Simulation summary

Crystal & System & Theory & on-site IFC along the stiffest principal axis (rest of the lattice fixed) [eV/Å²] & on-site force constant along the intermediate principal axis (all other atoms fixed) [eV/Å²] & on-site IFC (softest axis, other atoms fixed) [eV/Å²] \\
\hline
baddeleyite-type hafnium oxide & nearest-neighbor Mg$_{Hf}$–S$_{O}$ pair, charge +2, at a 3-fold site of O, C1 symmetry, atom: the defect's S, with 2 O, 1 Mg and 2 Hf as neighbours & r2SCAN & 37.8 & 29.2 & 17.2 \\